| Formula | Space group | Method | Result |
|---|---|---|---|
| Mg2AgInSe4 | I-42m | DFT-HSE06 | elastic modulus C13 41.94 GPa; elastic modulus C33 58.53 GPa; elastic modulus C44 22.90 GPa; VRH Poisson's ratio 0.351; polycrystalline longitudinal sound velocity 3.952 km/s; transverse elastic wave velocity in the polycrystal 1.894 km/s |
| MgSc2SnN4 | I-42m | N12 | average ε∞ 6.175; orientationally averaged refractive index in the long-wavelength limit 2.485; ne − no 0.008 |